{"formula": "C", "sg": "Fd3̄m", "case": "oxygen–oxygen defect pair (OC–OC), q = -1, S = 1/2, approximate Cs symmetry", "xc": "r2SCAN on HSE06 geometries", "integrated spin density summed over all C sites [electrons]": 0.88, "integrated spin density summed over all O sites [electrons]": 0.12}
{"formula": "4H-SiC", "sg": "P6₃mc", "case": "chlorine at the carbon position complexed with vanadium at the silicon position, 4H, charge 0, S = 1, quasi-cubic C and Si sites, approx. Cs symmetry", "xc": "DD-PBE0 on HSE06 geometries", "integrated spin density summed over all C sites [electrons]": 0.08, "integrated spin density summed over all Cl sites [electrons]": 0.04, "integrated spin density summed over all Si sites [electrons]": 0.12, "integrated spin density summed over all V sites [electrons]": 1.76}